When perovskite ScVO$_3$ (uniaxial strain ε = +1% along [010]) is calculated with SOGGA, the net magnetic moment is 0.40 μB per atom.
We ran r²SCAN+rVV10 on Fe5 Sc4 Zr1 (P4/mmm, no. 123) (pressure: 2 GPa) and found that its net magnetic moment is 0.68 μB per atom.
When Co4 Ga1 (I4/m, no. 87) (magnetic ordering: ferromagnetic) is calculated with r2SCAN meta-GGA, the net magnetic moment is 1.33 μB per atom.
We ran r2SCAN meta-GGA on Mn3 Se2 Te4 Zn3 (P3m1, no. 156) and found that its net magnetic moment is 1.25 μB per atom.
We ran DFT (PBEsol) on Cr1 N1 (I4/mmm, no. 139) (+1% (110) biaxial strain) and found that its net magnetic moment is 0.00 μB per atom.
When Ru3Ni7 (C2/m) is calculated with DFT (PBEsol), the net magnetic moment is 0.11 μB per atom.
We ran DFT (PBEsol) on Co5 Si3 (Cmmm, no. 65) and found that its net magnetic moment is 0.08 μB per atom.
When Cl6 Fe2 Pb1 (P$\bar{3}$1m, no. 162) is calculated with HSE06 hybrid DFT, the net magnetic moment is 0.89 μB per atom.
We ran DFT-LDA on Cr1 Cu1 Pt6 (Fm$\bar{3}$m, no. 225) (pressure: 2 GPa) and found that its net magnetic moment is 0.27 μB per atom.
We ran rSCAN on Mn1 S4 Y2 (Fd$\bar{3}$m, no. 227) (uniaxial strain ε = +1% along [001]) and found that its net magnetic moment is 0.71 μB per atom.
When Fe1 Ni1 Ta1 Ti1 (F$\bar{4}$3m, no. 216) is calculated with DFT (PBEsol), the net magnetic moment is 0.05 μB per atom.
We ran LAK on MnRh2In (P4/mmm) (-1% biaxial strain in the (001) plane) and found that its net magnetic moment is 1.16 μB per atom.
When CrCo2PdN (P4/mmm) is calculated with DFT (PBEsol), the net magnetic moment is 0.85 μB per atom.
We ran LDA (VWN) on Cr1 P1 Pt5 (P4/mmm, no. 123) (all spins aligned parallel) and found that its net magnetic moment is 0.46 μB per atom.
When Bi2 Fe1 O6 (Pnnm, no. 58) (pressure: 20 GPa) is calculated with r2SCAN meta-GGA, the net magnetic moment is 0.11 μB per atom.
When Co1 Mn2 Sn3 (Cmmm, no. 65) is calculated with AM05, the net magnetic moment is 0.83 μB per atom.
We ran r²SCAN+rVV10 on Al1 B4 Mn3 (Pmmm, no. 47) (+2% (001) biaxial strain) and found that its net magnetic moment is 0.91 μB per atom.
We ran MS1 on NaAc2RuSe6 (Fm-3m) (remark: not the ground state) and found that its net magnetic moment is 0.28 μB per atom.
We ran PBEsol+SOC on a sheet of I1 N1 U1 and found that its net magnetic moment is 0.54 μB per atom.
We ran BLYP on HfFeHg4 (F-43m) and found that its net magnetic moment is 0.32 μB per atom.
We ran WC on Cl5 Cs1 Ni1 Rb1 (Imm2, no. 44) and found that its net magnetic moment is 0.12 μB per atom.
When Co2 Ni1 Ta1 (P4/mmm, no. 123) is calculated with r2SCAN meta-GGA, the net magnetic moment is 0.22 μB per atom.
When Mn2N (P-31m) (spins up-up-down) is calculated with r2SCAN meta-GGA, the net magnetic moment is 0.68 μB per atom.
We ran AM05 on Al4 Co1 Ir2 Ni1 (P4mm, no. 99) and found that its net magnetic moment is 0.06 μB per atom.
We ran DFT-LDA on Mn2 Si1 V1 (P4/mmm, no. 123) ((001) plane strained biaxially by +3%, remaining dimensions unchanged) and found that its net magnetic moment is 0.20 μB per atom.
We ran PBEsol+SOC on Mn1 Pd1 (P4/mmm, no. 123) ((001) plane strained biaxially by +3%, remaining dimensions unchanged) (remark: not the ground state) and found that its net magnetic moment is 2.23 μB per atom.
We ran HSE06 hybrid DFT on Ca2 Mo1 O6 Sc1 (C2/m, no. 12) (remark: doubtful) and found that its net magnetic moment is 0.10 μB per atom.
When Al4 Pt2 V1 (R$\bar{3}$m, no. 166) (+3% [1$\bar{1}$00] uniaxial strain, lateral dimensions fixed) is calculated with DFT (PBEsol) (remark: not the ground state), the net magnetic moment is 0.00 μB per atom.
We ran SCAN+rVV10 on D03 Fe$_3$Al (-1% (111) biaxial strain) and found that its net magnetic moment is 1.82 μB per atom. Experiment gives unstrained Fe3Al (Fm-3m) a saturation moment per atom of 1.3 μB.
When Fe7Co5PtNi (P4mm) (at 20 GPa) is calculated with revTPSS, the net magnetic moment is 2.09 μB per atom.
When Mn1 Ni2 (C2/m, no. 12) (uniaxial strain ε = +2.25% along [010]) is calculated with DFT (PBEsol), the net magnetic moment is 0.00 μB per atom.
We ran TM on C$_{14}$H$_8$Fe$_2$N$_6$O$_4$S$_4$ (P$\bar{1}$, no. 2) (pressure: 6 GPa) and found that its net magnetic moment is 0.05 μB per atom.